## Ti3In (Pm-3m)
HSE06 results
mean density of states in a window of roughly ±0.2 eV centred on EF: 0.717 states/eV per atom

## Sc3Se2S2 (C2/m, no. 12), +3% biaxial strain in the (001) plane
r²SCAN+SOC results
mean density of states in a window of roughly ±0.2 eV centred on EF: 0.322 states/eV per atom

## BiSbAs2 (R3m, no. 160), +0.5% uniaxial strain along [1-100]
LDA results
mean density of states in a window of roughly ±0.2 eV centred on EF: 0.206 states/eV per atom
avg. Fermi velocity vF: 5.364 10⁵ m/s
E_strain: 0.141 meV atom⁻¹
σ (uniaxial, tension positive): 0.372 GPa

## MgRh2CuB (P4/mmm, no. 123), on the lattice of MgRh2PtB
SCAN results
mean density of states in a window of roughly ±0.2 eV centred on EF: 0.176 states/eV per atom

## W3Si4 (I4/mmm, no. 139), +3.38% shear strain between [110] and [001]
optB88-vdW results
mean density of states in a window of roughly ±0.2 eV centred on EF: 0.183 states/eV per atom

## V5Ir (Cmmm, no. 65)
r²SCAN-L results
mean density of states in a window of roughly ±0.2 eV centred on EF: 0.801 states/eV per atom

## hexagonal zirconium monoxide, +1.6% uniaxial strain along [1-100]
HSE12 results
mean density of states in a window of roughly ±0.2 eV centred on EF: 0.016 states/eV per atom
E_strain: 3.271 meV atom⁻¹
σ (uniaxial, tension positive): 5.147 GPa

## Sr2RuRhGe2 (P-4m2)
HSE06 results
mean density of states in a window of roughly ±0.2 eV centred on EF: 0.459 states/eV per atom